Relaxed structures from a DFT study of Ba on Hf's site next to S on O's site in HfO2 (P21/c); on the O site with 3 Hf at a mean 2.08 Å

They can include metastable forms, forms that only their symmetry keeps from distorting, and reference structures, such as a clean host or a free molecule. Many lattices were held, and may come from another functional. Learned potentials proposed many of the starting structures, and made any amorphous part.

A supercell with the defect (1 Ba, 47 Hf, 95 O and 1 S atoms, charge -1, net moment 1 μB), relaxed in HSE06:
144
Lattice="-4.2489 10.3633 -5.2169 4.2489 10.3633 5.2169 11.0918 -5.1816 -5.2374" pbc="T T T"
Ba 7.84 5.257 -8.961
O 6.009 6.701 -7.786
O 6.643 9.14 -7.746
O 6.434 3.641 -7.616
O 8.444 0.807 -7.039
O 3.313 6.011 -7.005
O 8.456 11.228 -7.013
Hf 5.022 10.2 -6.778
Hf 5.071 4.976 -6.728
Hf 7.308 2.317 -6.308
Hf 2.207 7.561 -6.324
Hf 7.082 7.761 -6.272
O 9.182 3.258 -6.132
O 8.996 8.579 -6.106
O 8.984 -1.692 -6.046
O 3.878 3.462 -6.024
S 8.26 5.626 -6.043
O -1.222 8.64 -6
O 3.925 8.628 -6.045
O 10.739 -3.81 -5.504
O 0.659 6.404 -5.358
O 5.732 1.234 -5.348
O 10.895 1.239 -5.334
O 10.942 6.411 -5.325
O 5.632 6.466 -5.252
O 10.842 11.54 -5.347
O 0.623 11.616 -5.323
O 5.699 11.63 -5.342
O 6.161 3.888 -5.072
O 1.131 9.096 -5.133
O 6.156 9.161 -5.102
O 8.028 1.728 -4.401
O 2.886 6.953 -4.379
O 2.917 12.103 -4.413
O 7.988 12.099 -4.419
O 7.926 7.101 -4.293
Hf 9.764 -2.381 -4.168
Hf 9.764 2.781 -4.165
Hf -0.398 7.906 -4.167
Hf 9.772 7.999 -4.159
Hf 9.698 13.138 -4.158
Hf -0.426 13.211 -4.159
Hf 4.645 13.172 -4.15
Hf 4.636 2.805 -4.138
Hf 4.612 7.977 -4.102
Hf 6.843 0.206 -3.71
Hf 12 0.229 -3.711
Hf 1.778 5.371 -3.699
Hf 6.866 5.372 -3.732
Hf 12.005 5.413 -3.684
Hf 1.77 10.568 -3.703
Hf 6.852 10.595 -3.68
Hf 11.982 10.562 -3.727
Hf 6.872 15.763 -3.712
O 3.516 4.35 -3.452
O 8.602 9.53 -3.468
O 8.571 -0.849 -3.436
O 8.591 4.297 -3.444
O 3.529 9.565 -3.446
O 3.489 14.689 -3.432
O 8.596 14.723 -3.446
O -1.133 9.48 -3.306
O 10.385 6.517 -2.76
O 10.408 11.609 -2.766
O 5.286 1.337 -2.725
O 10.397 1.359 -2.742
O 0.212 6.489 -2.718
O 5.302 6.529 -2.697
O 0.225 11.698 -2.681
O 5.309 11.71 -2.726
O 5.299 16.89 -2.746
O 5.791 -1.336 -2.515
O 0.683 3.854 -2.503
O 5.807 3.851 -2.508
O 10.882 3.859 -2.528
O 5.796 9.028 -2.502
O 10.889 8.998 -2.539
O 0.691 14.22 -2.491
O 5.787 14.205 -2.515
O 1.011 8.963 -2.419
O 2.481 0.841 -1.755
O 7.568 0.868 -1.812
O 2.529 6 -1.803
O 7.596 6.019 -1.812
O 12.693 6.057 -1.83
O 2.514 11.224 -1.787
O 7.61 11.222 -1.81
O 2.515 16.393 -1.793
Hf 9.321 4.964 -1.55
Hf 9.337 10.144 -1.562
Hf 4.21 -0.223 -1.519
Hf -0.896 4.963 -1.524
Hf 4.277 4.978 -1.534
Hf -0.545 10.006 -1.464
Hf 4.233 10.153 -1.526
Hf -0.916 15.314 -1.536
Hf 4.237 15.322 -1.547
Hf 1.348 2.418 -1.076
Hf 6.422 2.391 -1.087
Hf 11.514 2.39 -1.11
Hf 1.424 7.485 -1.057
Hf 6.449 7.553 -1.094
Hf 11.543 7.563 -1.098
Hf 6.439 12.743 -1.085
Hf 1.359 12.752 -1.08
Hf 1.298 17.909 -1.093
O 3.145 3.455 -0.901
O 8.16 3.439 -0.831
O 13.131 3.516 -0.822
O 3.141 8.596 -0.804
O 8.172 8.622 -0.841
O 3.077 13.815 -0.82
O 4.892 6.442 -0.091
O 9.978 6.437 -0.14
O 4.877 11.617 -0.13
O 0.052 19.263 -0.098
O 10.436 3.936 0.099
O 0.224 3.962 0.101
O 5.407 3.952 0.099
O 5.402 9.12 0.103
O 10.458 9.109 0.085
O 0.228 14.254 0.101
O 5.37 14.278 0.107
O 0.335 9.059 0.156
O 2.075 2.071 0.796
O 2.106 6.926 0.841
O 7.186 6.915 0.804
O 12.267 6.93 0.795
O 2.094 12.102 0.821
O 7.169 12.089 0.806
O 2.037 17.316 0.837
Hf 3.835 8 1.091
Hf 8.901 7.988 1.064
Hf 3.808 13.163 1.084
Hf 6.019 5.406 1.538
Hf 6.01 10.575 1.527
O 2.685 4.43 1.763
O 2.634 9.51 1.796
O 7.745 9.502 1.804
O 2.634 14.686 1.783
O 4.457 6.529 2.515
O 4.466 11.694 2.451
O 4.955 9.035 2.678
Hf 3.337 10.15 3.677
